At the DFT (r2SCAN) level, tetragonal NiCo3Fe3 (space group I4mm, tetragonal) shows a lattice constant a of 2.484 Å, a lattice constant c of 25.50 Å, a density of 8.509 g/cm³, a mean distance to the nearest neighbour of 2.473 Å, a shortest distance from Fe to its first shell of neighbours of 2.484 Å and a longest distance from Fe to its first shell of neighbours of 2.638 Å. According to DFT (r2SCAN), Sc4As3 (space group R-3m) (at 4 GPa) has a lattice constant a of 3.929 Å, a lattice constant c of 31.89 Å, a density of 4.726 g/cm³, a mean distance to the nearest neighbour of 2.629 Å and a mean distance from the Sc site to its first shell of neighbours of 2.682 Å. At the DFT (r2SCAN) level, hexagonal Hf3C2Sb (space group P6_3/mmc, hexagonal) (+0.75% (0001) biaxial strain) shows a lattice constant a of 3.386 Å, a lattice constant c of 19.04 Å, a density of 11.97 g/cm³, a mean distance to the nearest neighbour of 2.400 Å, a shortest distance from Hf to its first shell of neighbours of 2.255 Å and a longest distance from Hf to its first shell of neighbours of 2.384 Å. At the DFT (PBEsol) level, cubic Mn3Si (trimanganese silicide) (space group Fm-3m, cubic) (under uniaxial strain of -1% in the [111] direction) (remark: doubtful) shows a lattice constant a of 5.556 Å, a density of 7.471 g/cm³, a mean distance to the nearest neighbour of 2.386 Å, a shortest distance from Mn to its first shell of neighbours of 2.386 Å, a longest distance from Mn to its first shell of neighbours of 2.413 Å and a mean transverse strain of 0.236 %. Measurements on unstrained Mn3Si (D0_3, Fm-3m) find a = 5.72 Å. Measurements on unstrained Mn3Si (cubic, Fm-3m) find a density of 6.6 g/cm³. At the hybrid DFT (HSE06) level, stannite Cu2ZnSiTe4 (space group I-42m) (+1.5% uniaxial strain along [110]) shows a lattice constant a of 6.034 Å, a lattice constant c of 11.88 Å, a density of 5.613 g/cm³, a mean distance to the nearest neighbour of 2.571 Å, a shortest distance from Si to its first shell of neighbours of 2.543 Å and a longest distance from Si to its first shell of neighbours of 2.548 Å. In experiments on unstrained Cu2ZnSiTe4 (stannite, I-42m), the density is 5.77 g/cm³ (300 K, X-ray). In experiments on unstrained Cu2ZnSiTe4 (tetragonal, I-42m), a = 5.98, c = 11.78 Å. At the DFT (r2SCAN) level, rhombohedral ordered CdSe0.125Te0.875 (space group R3m, rhombohedral) shows a lattice constant a of 4.602 Å, a lattice constant c of 90.12 Å, a density of 5.642 g/cm³ and a mean distance to the nearest neighbour of 2.803 Å. According to DFT (r2SCAN), monoclinic ordered Zn0.6Cd0.4S0.4Te0.6 (space group Cm, monoclinic) has a lattice constant a of 22.06 Å, a lattice constant b of 4.235 Å, a lattice constant c of 6.010 Å, a density of 5.327 g/cm³, a mean distance to the nearest neighbour of 2.509 Å and a β of the conventional cell of 105.6 °. At the DFT (r2SCAN) level, CdHg3Te4 (space group Pmn21) (-1.5% biaxial strain in the (001) plane) shows a lattice constant a of 9.148 Å, a lattice constant b of 7.913 Å, a lattice constant c of 7.711 Å, a density of 7.287 g/cm³, a mean distance to the nearest neighbour of 2.825 Å and a shortest distance from Te to its first shell of neighbours of 2.822 Å. At the DFT (r2SCAN) level, orthorhombic Co3FeGe (space group Cmcm, orthorhombic) (at a pressure of 2 GPa) shows a lattice constant a of 3.989 Å, a lattice constant b of 14.24 Å, a lattice constant c of 3.994 Å, a density of 8.938 g/cm³, a mean distance to the nearest neighbour of 2.439 Å and a shortest distance from Ge to its first shell of neighbours of 2.444 Å. At the DFT (PBEsol) level, tetragonal Fe2CoMn (space group P4/mmm, tetragonal) shows a lattice constant a of 2.768 Å, a lattice constant c of 5.642 Å, a density of 8.665 g/cm³, a mean distance to the nearest neighbour of 2.411 Å, a shortest distance from Co to its first shell of neighbours of 2.416 Å and a longest distance from Co to its first shell of neighbours of 2.416 Å. According to DFT (r2SCAN), rhombohedral Mo2VTi2 (space group R-3m, rhombohedral) (at a pressure of 6 GPa) has a lattice constant a of 4.375 Å, a lattice constant c of 13.48 Å, a density of 7.546 g/cm³, a mean distance to the nearest neighbour of 2.628 Å, a shortest distance from V to its first shell of neighbours of 2.700 Å and a longest distance from V to its first shell of neighbours of 3.045 Å. At the DFT (PBEsol) level, triclinic ordered Al0.625Ga0.375P0.5As0.5 (space group P1, triclinic) shows a lattice constant a of 6.964 Å, a lattice constant b of 7.018 Å, a lattice constant c of 7.277 Å, a density of 4.610 g/cm³, a mean distance to the nearest neighbour of 2.542 Å and a shortest distance from As to its first shell of neighbours of 2.594 Å.